bare Cu(111), ordered monolayer of the phosphonic acid C6H7O3P (R-PO(OH)2 → RPO3* + H2, R = phenyl)
functional: rev-vdW-DF2
remark: this kind of calculation missed its lab check; at one density or more, includes a rearrangement of the surface; at one density or more, without spin, though the layer may be magnetic
packing density with the lowest energy per molecule among 3.64, 4.55 and 5.21: 4.55 molecules/nm²

clean monoclinic ZrO$_{2}$($\bar{1}$11), ordered monolayer of the thiol C6H6S (R-SH → RS* + H*, R = phenyl, H* on a surface anion)
functional: rev-vdW-DF2
remark: this kind of calculation missed its lab check; at one density or more, protons moved, so the layer isn't quite the equation's product
packing density with the lower energy per molecule (2.25 vs. 4.51): 2.25 molecules/nm²

clean W(110) single-crystal surface, ordered monolayer of the phosphonic acid C18H39O3P (R-PO(OH)2 → RPO3* + H2, R = octadecyl)
functional: rev-vdW-DF2
remark: this kind of calculation missed its lab check
packing density with the lowest energy per molecule among 3.54, 4.04 and 4.72: 4.72 molecules/nm²

clean Pt(111) single-crystal surface, ordered monolayer of the thiol C12H10S (R-SH → RS* + ½ H2, R = biphenyl-4-yl)
functional: r2SCAN+rVV10 on rev-vdW-DF2 geometries
remark: this kind of calculation missed its lab check
packing density with the lowest energy per molecule among 3.75, 4.28 and 5: 3.75 molecules/nm²

clean Ag(111) single-crystal surface, ordered monolayer of the carboxylic acid C5H10O2 (R-COOH → RCOO* + ½ H2, R = butyl)
functional: BEEF-vdW on rev-vdW-DF2 geometries
remark: this kind of calculation missed its lab check
packing density with the lowest energy per molecule among 3.97, 4.63 and 5.56: 3.97 molecules/nm²

clean TiN(100) surface, ordered monolayer of the phosphonic acid C4H11O3P (R-PO(OH)2 → RPO3* + H2, R = butyl)
functional: rev-vdW-DF2
remark: this kind of calculation missed its lab check
packing density with the lowest energy per molecule among 3.2, 3.74 and 4.48: 3.20 molecules/nm²

clean monoclinic HfO$_{2}$(001), ordered monolayer of the carboxylic acid C11H5F17O2 (R-COOH → RCOO* + H*, R = 1H,1H,2H,2H-perfluorodecyl, H* on a surface anion)
functional: rev-vdW-DF2
remark: this kind of calculation missed its lab check; at one density or more, includes a rearrangement of the surface
packing density with the lowest energy per molecule among 1.9, 2.53 and 3.79: 1.90 molecules/nm²

clean Ni(111) single-crystal surface, ordered monolayer of the thiol C4H10S (R-SH → RS* + ½ H2, R = butyl)
functional: rev-vdW-DF2
remark: this kind of calculation missed its lab check
packing density with the lowest energy per molecule among 3.85, 4.81 and 5.5: 4.81 molecules/nm²

clean Rh(111) single-crystal surface, ordered monolayer of the thiol C4H10S (R-SH → RS* + ½ H2, R = butyl)
functional: BEEF-vdW on rev-vdW-DF2 geometries
remark: this kind of calculation missed its lab check
packing density with the lowest energy per molecule among 4.02, 4.6 and 5.36: 4.02 molecules/nm²

(0001)-oriented alpha-quartz SiO$_{2}$ substrate with 9.7 geminal surface hydroxyls per nm², ordered monolayer of the silanetriol C12H28O3Si (O-H* + R-Si(OH)3 → O-Si(OH)2R* + H2O, R = dodecyl)
functional: optB88-vdW on rev-vdW-DF2 geometries
remark: this kind of calculation missed its lab check; the silanes aren't cross-linked; at one density or more, includes a rearrangement of the surface
packing density with the lower energy per molecule (3.25 vs. 4.87): 4.87 molecules/nm²

clean Au(111) single-crystal surface, ordered monolayer of the phosphonic acid C4H11O3P (R-PO(OH)2 → RPO3H* + ½ H2, R = butyl)
functional: optB88-vdW on rev-vdW-DF2 geometries
remark: this kind of calculation missed its lab check; without the herringbone reconstruction
packing density with the lowest energy per molecule among 3.43, 3.92 and 4.58: 4.58 molecules/nm²

clean Mo(110) single-crystal surface, ordered monolayer of the phosphonic acid C6H7O3P (R-PO(OH)2 → RPO3H* + ½ H2, R = phenyl)
functional: rev-vdW-DF2
remark: this kind of calculation missed its lab check
packing density with the lowest energy per molecule among 3.58, 4.09 and 4.77: 4.77 molecules/nm²

adsorbate-free anatase TiO$_{2}$(101), ordered monolayer of the thiol C4H10S (R-SH → RS* + H*, R = butyl, H* on a surface anion)
functional: optB88-vdW on rev-vdW-DF2 geometries
remark: this kind of calculation missed its lab check; at one density or more, protons moved, so the layer isn't quite the equation's product
packing density with the lowest energy per molecule among 2.58, 3.45 and 5.17: 2.58 molecules/nm²

clean Ru(0001) single-crystal surface, ordered monolayer of the thiol C8H18S (R-SH → RS* + ½ H2, R = octyl)
functional: BEEF-vdW on rev-vdW-DF2 geometries
remark: this kind of calculation missed its lab check
packing density with the lowest energy per molecule among 3.97, 4.54 and 5.29: 3.97 molecules/nm²

clean Co(0001) single-crystal surface, ordered monolayer of the amine C12H27N (R-NH2 → RNH2*, R = dodecyl)
functional: BEEF-vdW on rev-vdW-DF2 geometries
remark: this kind of calculation missed its lab check
packing density with the lowest energy per molecule among 3.81, 4.76 and 5.44: 4.76 molecules/nm²

hydroxylated α-Al$_{2}$O$_{3}$(0001) (15.3 bridging OH/nm²), ordered monolayer of the aminosilane C22H49NSi (O-H* + R-SiMe2(NMe2) → O-SiMe2R* + HNMe2, R = octadecyl)
functional: optB88-vdW on rev-vdW-DF2 geometries
remark: this kind of calculation missed its lab check
packing density with the lowest energy per molecule among 2.04, 2.56 and 3.41: 2.56 molecules/nm²

clean Cu$_{2}$O(111) surface, ordered monolayer of the carboxylic acid C3H6O2 (R-COOH → RCOO* + H*, R = ethyl, H* on a surface anion)
functional: r2SCAN+rVV10 on rev-vdW-DF2 geometries
remark: this kind of calculation missed its lab check; a non-stoichiometric surface may be more stable; at one density or more, not every molecule is bonded to the surface; at one density or more, protons moved, so the layer isn't quite the equation's product; at one density or more, includes a rearrangement of the surface
packing density with the lower energy per molecule (3.23 vs. 4.84): 3.23 molecules/nm²

bare wurtzite ZnO(10-10), ordered monolayer of the thiol C18H38S (R-SH → RS* + H*, R = octadecyl, H* on a surface anion)
functional: r2SCAN+rVV10 on rev-vdW-DF2 geometries
remark: this kind of calculation missed its lab check
packing density with the lowest energy per molecule among 2.98, 3.98 and 4.47: 2.98 molecules/nm²

bare monoclinic WO3(001), ordered monolayer of the thiol C11H24OS (R-SH → RS* + H*, R = 11-hydroxyundecyl, H* on a surface anion)
functional: BEEF-vdW on rev-vdW-DF2 geometries
remark: this kind of calculation missed its lab check; at one density or more, protons moved, so the layer isn't quite the equation's product
packing density with the lower energy per molecule (1.84 vs. 3.69): 3.69 molecules/nm²

β-Si$_{3}$N$_{4}$(0001) (6.0 OH/nm², 6.0 NH/nm²), ordered monolayer of the silanetriol C18H40O3Si (O-H* + R-Si(OH)3 → O-Si(OH)2R* + H2O, R = octadecyl)
functional: r2SCAN+rVV10 on rev-vdW-DF2 geometries
remark: this kind of calculation missed its lab check; the silanes aren't cross-linked
packing density with the lower energy per molecule (2 vs. 4): 2.00 molecules/nm²